DFT results

compound  symmetry  case  functional  remark  calculated energy gap [eV]  measured
Zn2Hg2Se3Te  No. 115  -  HSE  -  0.55  -
Pd2NiTi  No. 22  -  r²SCAN  -  0.00  -
AlIn2ScN4  No. 65  under uniaxial strain of -3% in the [001] direction, other dimensions fixed  HSE  -  2.33  -
LiGaSeS  I212121  -1.5% biaxial strain in the (001) plane  QSGW  -  4.77  -
antiperovskite InLa3O  -  external pressure of 1.5 GPa  MS-PBEl  -  0.00  InLa3O (perovskite, Pm-3m) at ambient pressure: band gap 0 eV (a metal, no gap)
CaWO4 (calcium tungstate)  No. 88  under uniaxial strain of +2% in the [001] direction, other dimensions fixed  RS-DDH  -  6.77  -
BaSi2  P6/mmm  -2% biaxial strain in the (11-20) plane  M06-SX  -  0.00  unstrained BaSi2 (orthorhombic, BaSi2 type, Pnma): band gap 1.3 eV (300 K, indirect; one of two listed values)
TiS  P-6m2  -  vdW-DF2  -  0.00  -
TaMgN2  No. 166  -  HSEsol+SOC  -  0.00  -
Al2GaScO6  No. 160  -  r²SCAN+D3(BJ)  -  3.92  -
SnZn2SiSbP3  No. 1  -  GW (G0W0@HSE06)  -  1.63  -
BiTaNa2O6  No. 146  (0001)-plane biaxial strain: +1.6%, cell clamped out of plane  rev-vdW-DF2  -  0.92  -
LaCo3B2  P6/mmm  -  r²SCAN  -  0.00  -
Ti2SSe2Te  No. 156  -  r²SCAN  -  0.00  -
Ba3Sr5Sn16  Pm  -  mBEEF  -  0.00  -
GeTi3O8  No. 10  -  r²SCAN+rVV10  -  1.96  -
ZnIrBa2N  No. 123  ε_[110] = -1%, uniaxial  HISS  -  0.00  -
TaAgCl6  No. 148  +1.5% (0001) biaxial strain  BEEF-vdW  -  2.22  -
cubic sodium selenoantimonate  -  -  r²SCAN  -  1.41  -
NiAs-type scandium monotelluride  -  ε_[1-100] = +2%, uniaxial  LDA  -  0.00  -
Ga2CuAsS2  No. 119  ε_[100] = -2%, uniaxial  GGA-PBEsol  doubtful: the gap is so narrow that the bands may be crossed or inverted  0.03  -
AlB2N3  No. 115  external pressure of 4.5 GPa  Hartree-Fock  -  10.99  -
GaInNa2H4  No. 38  -  GGA-PBEsol  -  0.89  -
SiO2  Cc  -0.8% biaxial strain in the (010) plane  HSE  -  7.57  unstrained SiO2 (phase not stated): band gap 9.0 eV (indirect)